Computed values

Nb<sub>2</sub>Ni<sub>4</sub>Al<sub>3</sub>Ge<sub>3</sub> [I4/mmm], at 20 GPa; MACE-MPA-0 (machine-learned potential); volume 12 Å³/atom
Mg<sub>2</sub>Zn<sub>2</sub>S<sub>3</sub>Te [R3m], +0.75% biaxial strain parallel to (0001); PBEsol+D3(BJ); volume 23 Å³/atom
BeZn2STeSe [C2]; r2SCAN+D3(BJ); hole mass (harmonic mean over directions) 0.342 m_e
TiAu<sub>4</sub> [I4/m], uniaxial [100] strain of +1.5%; r²SCAN; lowest optical phonon at the zone centre (negative if imaginary) 63.99 cm⁻¹
FeCuN [P4/nmm], at 8 GPa; SevenNet-l3i5 (machine-learned potential); lowest optical phonon at the zone centre (negative if imaginary) 69.12 cm⁻¹
ScHfPtPd [F-43m]; SevenNet-l3i5 (machine-learned potential); formation energy -1.0 eV/atom
ErSF [P4/nmm]; SOGGA (remark: not the ground state); density of states within about 0.2 eV of the Fermi level 2.111 states/eV per atom; spin polarisation near the Fermi level -93.77 %; largest spin moment on one atom 2.729 μB
Sr<sub>2</sub>PbSnO<sub>6</sub> [P2<sub>1</sub>/c], at 8 GPa; HSE06; lattice constant a 5.687 Å; lattice constant b 5.754 Å; lattice constant c 9.865 Å; density 7.512 g/cm³; mean distance to the nearest neighbour 2.127 Å; shortest distance from Sn to its first shell of neighbours 2.034 Å
Ge3Sn [P3m1]; PET-MAD-S 1.6 (machine-learned potential); formation energy 0.1 eV/atom
Sr<sub>2</sub>MnO<sub>3</sub> [Immm], ε = +1% along [010], all other strain components zero; rigid-ion Morse (force field) (remark: doubtful: it relaxed to a cell whose proportions differ from the given one's by over 8%); energy relative to the unstrained cell 0.882 meV/atom; uniaxial stress, positive in tension 1.777 GPa
MnRuP<sub>4</sub> [P2/m]; RPA@PBEsol (remark: doubtful: it includes the strain energy of another functional's geometry); formation energy -0.5 eV/atom
AsSI (arsenic sulfoiodide) [P2<sub>1</sub>/m]; AFQMC; cohesive energy 2.618 eV/atom